Calculated properties

According to r2SCAN, zirconium disulfide (P-3m1, No. 164) (-0.75% biaxial strain in the (0001) plane) has a theoretical minimum direct band gap of 1.812 eV.

At the LAK level, Ga2Al3P4As (R3m) shows a theoretical minimum direct band gap of 2.497 eV.

According to r2SCAN, HfS2 (Fd-3m) has a theoretical minimum direct band gap of 0.954 eV.

According to PBEsol, BaPbZr2O6 (I4mm, No. 107) has a theoretical minimum direct band gap of 3.344 eV.

At the HSE06@PBE level, YKO2 (P63/mmc) (at 1.5 GPa) shows a theoretical minimum direct band gap of 2.844 eV.

At the HSE06@PBE level, HgMg2SeTe2 (P3m1, No. 156) (+2.4% biaxial strain in the (0001) plane, other dimensions held) shows a theoretical minimum direct band gap of 1.083 eV.

At the revPBE level, MgCdZn6S8 (P-42m, No. 111) shows a theoretical minimum direct band gap of 2.066 eV.

At the r2SCAN level, NbVS5 (Pmn2_1, No. 31) (remark: doubtful: it relaxed to a cell whose proportions differ from the given one's by over 8%) shows a theoretical minimum direct band gap of 0.865 eV.